DFT results

When InSnSe3 (P-31m) is calculated with rVV10 (remark: without LO-TO splitting), the highest optical phonon frequency at Γ is 216 1/cm.
When ScVFe4 (F-43m) is calculated with r2SCAN (remark: doubtful), the cell length a is 6.910 Å.